* Mg on Ga's site near the interface of amorphous HfO2 on amorphous InGa3Zn2O8, 0.5 Å into the amorphous InGa3Zn2O8 from interface 2, at a site bonded to 4 O: HSE (remark: one site in one model; this method missed its lab check) isotropic HFCC (17O) of the atom with the largest spin population, charge state 0 -71.2 MHz
* rhombohedral lanthanum aluminum oxide [R-3c, rhombohedral], silicon substitutional on oxygen (Si_O): HSE (remark: a further charge may be stable) highest stable charge state 6 e, lowest value of q among the stable charge states -2 e